{"formula": "Pb3Ge", "sg": "P-4m2", "case": "(111) surface", "xc": "r2SCAN+rVV10", "remark": "perhaps lowered by a distortion", "specific surface energy [J m-2]": 0.43}
{"formula": "spinel Zn2SnO4", "sg": "Fd-3m", "case": "(210) surface", "xc": "r²SCAN", "specific surface energy [J m-2]": 1.30}
{"formula": "monoclinic calcium nickel oxide (Ca2Ni3O8)", "sg": "C2/m, monoclinic", "case": "(110) face, spin-unpolarized", "xc": "r2SCAN+rVV10", "remark": "may be polar", "specific surface energy [J m-2]": 1.71}
{"formula": "Y5Si4", "sg": "Cmce", "case": "(401) surface", "xc": "r²SCAN", "specific surface energy [J m-2]": 1.29}
{"formula": "cubic Hf-W-Tc compound HfWTc2", "sg": "Fm-3m, cubic", "case": "(111) face", "xc": "r²SCAN", "specific surface energy [J m-2]": 3.26}
{"formula": "trigonal lithium gadolinium sulfide (Li3GdS3)", "sg": "P-31m, trigonal", "case": "(0001) face", "xc": "r²SCAN", "specific surface energy [J m-2]": 0.32}
{"formula": "tetragonal Zr2As3Se", "sg": "P4mm, tetragonal", "case": "(110) face", "xc": "GGA-PBEsol", "specific surface energy [J m-2]": 0.92}
{"formula": "AgAsO2", "sg": "C2", "case": "(20-1) surface", "xc": "r²SCAN", "specific surface energy [J m-2]": 0.47}